DFT results

crystal & functional & remark & electronic contribution to the dielectric constant & static dielectric constant \\
\hline
amorphous Bi34Ti7Te59 oxide & r2SCAN+rVV10 & a learned potential made the glass & 4.79 & 26.5 \\
amorphous boron-nitrogen (60 at.% B and 40 at.% N, density 2.316 g/cm³) & r2SCAN+rVV10 & a learned potential made the glass & 6.10 & 8.96 \\
amorphous Si-B-O-N (cation ratio Si:B = 89:11, N/(N+O) = 0.62) & r2SCAN+rVV10 & a learned potential made the glass & 3.35 & 6.59 \\
amorphous Si–Sb–Te–Se (12 at.% Si, 19 at.% Sb, 28 at.% Te and 41 at.% Se) & r2SCAN+rVV10 & a learned potential made the glass & 10.1 & 24.7 \\
amorphous Hf-Al-O-N (cation ratio Hf:Al = 70:30, N/(N+O) = 0.5) & r2SCAN+rVV10 & a learned potential made the glass & 5.41 & 22.3 \\
amorphous Al67Si27Zr6 oxide & r2SCAN+rVV10 & a learned potential made the glass & 2.74 & 7.54 \\
amorphous aluminum yttrium oxide (Y/(Al+Y) = 0.18) & r2SCAN+rVV10 & a learned potential made the glass & 2.99 & 9.99 \\
amorphous B0.7P0.3Ox & r2SCAN+rVV10 & a learned potential made the glass & 2.30 & 4.16 \\
amorphous Al-B-Si-O-N (cation ratio Al:B:Si = 47:34:19, N/(N+O) = 0.05) & r2SCAN+rVV10 & a learned potential made the glass & 2.55 & 5.97 \\
amorphous Ta54Zr46 oxide & r2SCAN+rVV10 & a learned potential made the glass & 4.62 & 21.8 \\
amorphous Si-B-O-N (cation ratio Si:B = 76:24, N/(N+O) = 0.3) & r2SCAN+rVV10 & a learned potential made the glass & 2.64 & 4.79 \\
amorphous Hf-Al-Zr-O-N (cation ratio Hf:Al:Zr = 68:20:12, N/(N+O) = 0.28) & r2SCAN+rVV10 & a learned potential made the glass & 5.02 & 22.3 \\